- Fe6AlGe in P4/mmm, no. 123: r2SCAN self-consistent r2SCAN anisotropy field 3.0 T, hardness parameter κ from self-consistent r2SCAN calculations 0.91, upper bound on the magnetic energy product calculated self-consistently with r²SCAN 652 kJ/m³, magnetization μ_0M (r2SCAN) 1.81 T
- MnCo5Ga2 in P4/mmm, no. 123: r2SCAN self-consistent r2SCAN anisotropy field -0.8 T, hardness parameter κ from self-consistent r2SCAN calculations 0.00, upper bound on the magnetic energy product calculated self-consistently with r²SCAN 0 kJ/m³, magnetization μ_0M (r2SCAN) 1.29 T